Formula  Space group  Case  Functional  Remark  Result
tetragonal Br4 O1 W1  I4  F_O defect, in equilibrium with the host's decomposition products  r2SCAN+rVV10 with HSE06 band edges  further charges may be stable  formation energy with Fermi level in mid gap -0.83 eV
chalcopyrite CuGaSe2(102) slab  -  CuGaSe2-terminated, with CuGaSe2 beneath, from the bulk band edges  r2SCAN  -  ionization potential 5.03 eV
ErOs2  P63/mmc  (0001) surface, ending in half a plane of Os over Er  r2SCAN  -  tensile surface stress averaged over directions 0.8 N/m
alpha-Si3N4  P31c  Al_Si defect, Wyckoff position 6c at (0.09, 0.83, 0.29)  HSE06  further charges may be stable  emission width at 300 K (electron capture at charge 0) 0.66 eV
baddeleyite-type HfO2  -  (Ca_Hf–La_Hf) defect complex  PBE0  the host may rearrange around Ca_Hf–La_Hf(-1)  transition level above valence band (-1/-3) 2.18 eV
monoclinic In1 S1 Sb1  C2/m  Br_S defect  r2SCAN+rVV10 with HSE06 band edges  further charges may be stable  zero phonon line (hole capture at charge -1) 1.04 eV; relaxation energy (hole capture at charge -1) 0.31 eV; mean phonon energy (hole capture at charge -1) 17 meV; classical barrier to nonradiative capture (hole capture at charge -1) 0.43 eV; emission peak if radiative (hole capture at charge -1) 0.73 eV; emission width at 300 K (hole capture at charge -1) 0.30 eV
Sc2S1.9Se1.1  Fddd  randomly mixed alloy  r2SCAN  -  mixing energy 6.4 meV/atom; interaction parameter 0.046 eV per shared site; density 3.53 g/cm³; volume above Vegard's law 0.0 %
titanite-type CaAlTaO5(001) slab  -  terminated by half a layer of CaAlO, with O beneath  r2SCAN  -  outer atoms move out from slab middle (Al) -0.97 Å; outer atoms move out from slab middle (O) -0.20 Å; outer atoms move out from slab middle (Ca) -0.64 Å